Calculated properties

Calculations on the reaction HfCl4 → HfCl3* + Cl* on amorphous Al2O3 with 7.2 F per nm² (1.11 nm² cell) with HSE06-D3(BJ)//r²SCAN+rVV10 (remark: r2SCAN+rVV10 missed its lab check on barriers; an unconfirmed saddle; one patch of a glass that a learned potential made; the slab has a lower form) yield a transition-state level, with the zero of energy at the separated reactants of -1.44 eV.

With r²SCAN on PBEsol geometries, we obtain for anti-site disordering in Al3Ni2 (space group P-3m1, no. 164) (chemical long-range order 0.75 on a scale from 0 for random to 1 for ordered) an approximate Al share of the projected DOS at the Fermi level of 13 % and an approximate Ni share of the projected DOS at the Fermi level of 87 %.